{"formula": "SrMg₂Pd", "sg": "Cmcm", "xc": "r2SCAN", "reflectance at 450 nm [%]": 49, "reflectance at 550 nm [%]": 66, "reflectance at 633 nm [%]": 73, "reflectance at 650 nm [%]": 74}